Cu3AgHg2Sn2S4Se4 [P1] by r²SCAN => mean nearest-neighbour (NN) distance of silver for a coordination number of 4 2.581 Å
CuAg3V4O12 [Immm] by r²SCAN => mean nearest-neighbour (NN) distance of silver for a coordination number of 4 2.331 Å
Au2CuAgS8 [P2] by HSE06 => mean nearest-neighbour (NN) distance of silver for a coordination number of 4 2.552 Å, mean nearest-neighbour (NN) distance of copper for a coordination number of 4 2.425 Å
Ag2Al2S3Te [C2] by r²SCAN => mean nearest-neighbour (NN) distance of silver for a coordination number of 4 2.640 Å
Ba2LiAgHfS5 [P-1] by PBEsol => mean nearest-neighbour (NN) distance of silver for a coordination number of 4 2.517 Å
Ag3AuSn2Ti2Te8 [C2] by r²SCAN => mean nearest-neighbour (NN) distance of silver for a coordination number of 4 2.817 Å, mean nearest-neighbour (NN) distance of gold for a coordination number of 4 2.768 Å
AgAu3Sn2Ti2Te8 [C2] by r²SCAN => mean nearest-neighbour (NN) distance of silver for a coordination number of 4 2.811 Å, mean nearest-neighbour (NN) distance of gold for a coordination number of 4 2.767 Å
CuAg3Si2S2Se4 [P1] by HSE06 => mean nearest-neighbour (NN) distance of silver for a coordination number of 4 2.654 Å
Tl3AgAl2F10 [Pmm2] by rev-vdW-DF2 => mean nearest-neighbour (NN) distance of silver for a coordination number of 4 2.421 Å